Simulation summary

PbSiGe6 [Amm2], under uniaxial strain of +1.6% in the [010] direction by PBEsol+D3 -> atomic volume 24.5 Å^3/atom
hexagonal MoP, under 4.5 GPa pressure by WC -> resistivity–mean free path product in the basal plane 12.36 10⁻¹⁶ Ω m², ρλ product along [001] 8.887 10⁻¹⁶ Ω m²
CaF2 [P42/mnm], biaxially strained by +3.6% in the (001) plane by DFT (LDA) -> low-frequency dielectric constant 6.2; vs experiment: unstrained CaF2 (Fm-3m): static permittivity = 6.47
SnRe2WTe8 [Pm] by DFT (r2SCAN) (remark: doubtful: it includes the strain energy of another functional's geometry) -> ΔH_f 0.09 eV/atom
Mn3CdSe4 [P-3m1], under 1.5 GPa pressure by DFT (PBE) -> a-axis lattice constant 3.842 Å, c lattice constant 12.58 Å, mass density 6.124 g/cm3, mean NN distance 2.702 Å, ⟨d_NN⟩ (Se site, 6-fold coordination) 2.720 Å
AgTiGe [I4/mmm] by DFT (PBE) -> N(E) within ~0.2 eV of E_F 0.386 states/eV per atom
CoLuNa2F7 [Imma] by PBE+U -> net magnetization 0.00 μB/atom
MnScSr3O6 [C2/c] by PBE+U -> atomic volume 14.1 Å^3/atom
ReMoS4 [P-6m2] by PBE+D3(BJ) -> atomic volume 17.0 Å^3/atom
GeTiO4 [Cmmm] by SCAN (remark: without LO-TO splitting) -> maximum zone-center phonon frequency (no LO-TO splitting) 838 1/cm
wurtzite InP [P63mc] by DFT (r2SCAN) -> arithmetic mean of the Voigt and Reuss shear moduli 34.19 GPa, Young's modulus E in the Hill approximation 87.94 GPa, elastic stiffness constant C11 117.9 GPa, elastic stiffness constant C12 49.60 GPa, elastic stiffness constant C13 36.36 GPa; vs experiment: InP (F-43m): shear modulus = 33 GPa, Young's modulus = 89 GPa
BiSbSeTe2 [Cm], biaxially strained by +1.5% in the (001) plane by PBE+D3(BJ) -> atomic volume 31.7 Å^3/atom